DFT results

1. Ge3Si11 (space group Cm), v_Si^× defect (site 10 of 11), 56-atom supercell, Ge-rich conditions: DFT-PBEsol ΔE_f 3.39 eV